Simulation summary

## Nb2TiVS5O3 [Cm]
r²SCAN results
average distance from O to its 3 nearest neighbors: 2.135 Å
average distance from S to its 3 nearest neighbors: 2.444 Å

## Gd2Bi2S3O3 [Cm]
GGA-PBEsol results
average distance from O to its 3 nearest neighbors: 2.208 Å
average distance from S to its 3 nearest neighbors: 2.759 Å